r2SCAN+rVV10 run on shorted MFM stack of RuAl(110)/o-Hf0.5Zr0.5O2(001) (Pca21)/RuAl(110), 8 cation planes thick, ordered alloy, CsCl-type RuAl strained to fit the film, abrupt single-domain model, polarization counted from cubic fluorite, with 1/2 O removed for each outermost cation at its top interface, polarized toward the top interface, at the interface that the polarization points toward (remark: not checked against measurements; the film reconstructed here) finished: areal density of Hf(film)–Al(electrode) contacts = 6.3 per nm², shortest contact distance between film Hf and electrode Al atoms = 2.86 Å, average Hf(film)–Al(electrode) contact distance = 3.09 Å, areal density of Zr(film)–Al(electrode) contacts = 6.3 per nm², shortest contact distance between film Zr and electrode Al atoms = 2.91 Å, average Zr(film)–Al(electrode) contact distance = 3.03 Å